Computed values

At the vdW-DF level, La2Pd2In (P4/mbm) shows a DOS within ~0.4 eV of EF of 0.679 states/eV per atom.
At the DFT-PBEsol level, Sc4C2Bi (R-3m) shows a DOS within ~0.4 eV of EF of 0.591 states/eV per atom.
At the DFT-HSE06 level, hafnium-site sodium (NaHf) in HfNb2C2 (C2/m) (substitution level 1/7) shows a DOS within ~0.4 eV of EF of 0.319 states/eV per atom.
According to DFT-PBEsol, Fe8MnSi15 (I4mm) has a DOS within ~0.4 eV of EF of 0.403 states/eV per atom, a spin polarization ratio near the Fermi energy of 6.27 % and a maximum atom-resolved spin moment of 2.925 μB.
According to r2SCAN+SOC, tungsten-site tantalum (TaW) in Nb4W2RuCu (R-3m) (substitution level 1/8) has a DOS within ~0.4 eV of EF of 0.560 states/eV per atom.
At the r2SCAN+D3(BJ) level, TiPt2Se3Te3 (P3m1) shows a DOS within ~0.4 eV of EF of 0.387 states/eV per atom, a spin polarization ratio near the Fermi energy of 37.89 % and a maximum atom-resolved spin moment of 0.366 μB.
At the HSEsol level, neutral interstitial carbon (C_{i}) in Ti10PdSb5 (C2) (32-atom supercell) shows a DOS within ~0.4 eV of EF of 0.551 states/eV per atom.
At the DFT-PBEsol level, Sr4RuFe3O12 (P4/mmm) (remark: doubtful: the cells may be in different spin or electronic states, so their differences needn't come from the stated change) shows a DOS within ~0.4 eV of EF of 0.463 states/eV per atom and a spin polarization ratio near the Fermi energy of 16.06 %.
According to DFT-HSE06, Au6AgBi5In4 (Fmmm) has a DOS within ~0.4 eV of EF of 0.321 states/eV per atom.
At the DFT-HSE06 level, Pd2AuSn (P4/mmm) shows a DOS within ~0.4 eV of EF of 0.408 states/eV per atom.
According to SG4, HfZrAsP (P-6m2) has a DOS within ~0.4 eV of EF of 0.278 states/eV per atom.
According to OFR2, zirconium-site titanium (TiZr) in ZrNi3Ge2 (P63/mmc) (substitution level 1/6) has a DOS within ~0.4 eV of EF of 0.656 states/eV per atom.
According to AM05, Au2Ag (I41/amd) has a DOS within ~0.4 eV of EF of 0.313 states/eV per atom.
At the vdW-DF3-opt1 level, Ta4ReMo2Ir (Pmmm) shows a DOS within ~0.4 eV of EF of 0.481 states/eV per atom.
According to DFT-PBEsol, Ni substituting for Al in Pt3Al (I4/mcm) (12.5% Ni) has a DOS within ~0.4 eV of EF of 0.800 states/eV per atom.
According to DFT (LDA), Mg2Pt3Si (R-3m) has a DOS within ~0.4 eV of EF of 0.261 states/eV per atom.
According to DFT-PBEsol, Pt substituting for Pd in VPd3 (P63/mmc) (1 in 18) has a DOS within ~0.4 eV of EF of 0.929 states/eV per atom, a spin polarization ratio near the Fermi energy of 44.09 %, a total magnetic moment per cell of 6.155 μB and a maximum atom-resolved spin moment of 0.965 μB.
At the DFT-r2SCAN level, titanium-site aluminum (AlTi) in Ti2Ag (I4/mmm) (substitution level 1/18) shows a DOS within ~0.4 eV of EF of 0.672 states/eV per atom.
At the r2SCAN+rVV10 level, a neutral missing nickel atom (VNi) (site 2 of 2) in HfTaNi6 (P-6m2) (24-atom supercell) shows a DOS within ~0.4 eV of EF of 0.471 states/eV per atom.
At the HISS level, a neutral platinum-on-aluminum antisite defect (PtAl) in PtPd2Al (Fmmm) (32-atom supercell) shows a DOS within ~0.4 eV of EF of 0.439 states/eV per atom.
At the r2SCAN+D3(BJ)-ATM level, TiCu2 (Cmcm) shows a DOS within ~0.4 eV of EF of 0.535 states/eV per atom.
At the TASK level, a neutral missing zirconium atom (VZr) in Li2MnZrSe4 (P2/m) (32-atom supercell) (remark: not the ground state) shows a DOS within ~0.4 eV of EF of 0.314 states/eV per atom, a spin polarization ratio near the Fermi energy of 82.11 %, a total magnetic moment per cell of 16 μB and a maximum atom-resolved spin moment of 4.259 μB.
At the DFT (LDA) level, a neutral aluminum-on-yttrium antisite defect (AlY) in Y2Au3Al4Sn (P-4m2) (40-atom supercell) shows a DOS within ~0.4 eV of EF of 0.327 states/eV per atom.
According to DFT-PBEsol, Fe3Co3Pt (I4mm) has a DOS within ~0.4 eV of EF of 0.917 states/eV per atom, a spin polarization ratio near the Fermi energy of -50.41 % and a maximum atom-resolved spin moment of 2.761 μB.
According to DFT-PBEsol, tin-site lead (PbSn) (8-fold site) in Co3Sn2Se2 (R-3m) (substitution level 1/8) has a DOS within ~0.4 eV of EF of 0.663 states/eV per atom, a spin polarization ratio near the Fermi energy of 6.17 %, a total magnetic moment per cell of 2.888 μB and a maximum atom-resolved spin moment of 0.263 μB.
According to HISS, copper-site zinc (ZnCu) in AgCuO2 (P63/mmc) (substitution level 1/8) has a DOS within ~0.4 eV of EF of 0.088 states/eV per atom, a spin polarization ratio near the Fermi energy of -50.75 %, a total magnetic moment per cell of 15 μB and a maximum atom-resolved spin moment of 1.124 μB.
At the TM level, VW4Ge2Si8 (Fmm2) shows a DOS within ~0.4 eV of EF of 0.240 states/eV per atom.
According to DFT-r2SCAN, a neutral missing gallium atom (VGa) in Hf3Ta2Ga3 (P-31m) (48-atom supercell) has a DOS within ~0.4 eV of EF of 0.536 states/eV per atom.
At the DFT-r2SCAN level, a neutral missing cobalt atom (VCo) (8-fold site) in CrCo4Ga3 (P4/mmm) (32-atom supercell) (remark: doubtful) shows a DOS within ~0.4 eV of EF of 0.511 states/eV per atom, a spin polarization ratio near the Fermi energy of 39.70 %, a total magnetic moment per cell of 16.28 μB and a maximum atom-resolved spin moment of 1.774 μB.
At the AM05 level, Nb substituting for Mo in W7Mo (R-3m) (1 in 4) shows a DOS within ~0.4 eV of EF of 0.518 states/eV per atom.
According to DFT-HSE06, IrAgCu6 (P4/mmm) has a DOS within ~0.4 eV of EF of 0.314 states/eV per atom.
At the DFT-HSE06 level, palladium-site indium (InPd) in FePd2Ni7 (P2/m) (substitution level 1/6) shows a DOS within ~0.4 eV of EF of 0.303 states/eV per atom, a spin polarization ratio near the Fermi energy of -29.22 % and a maximum atom-resolved spin moment of 3.447 μB.